{"formula": "trigonal Ba-Ni-Cu compound Ba2Ni2Cu", "sg": "P-3m1", "xc": "DFT (r2SCAN)", "G-modulus [GPa]": 11, "Young's modulus [GPa]": 29}
{"formula": "rhombohedral indium rhodium oxide InRhO3", "sg": "R-3", "xc": "hybrid DFT (HSE06)", "calculated band gap [eV]": 2.90}
{"formula": "GaTaO4", "sg": "Pnc2", "xc": "DFT (r2SCAN)", "lattice thermal conductivity along the most conductive direction at room temperature (BTE, r2SCAN) [W/(m·K)]": 7.59}
{"formula": "HfPo2Te3", "sg": "Cmcm", "case": "(041) surface", "xc": "r²SCAN+rVV10", "specific surface energy [J m⁻²]": 0.21}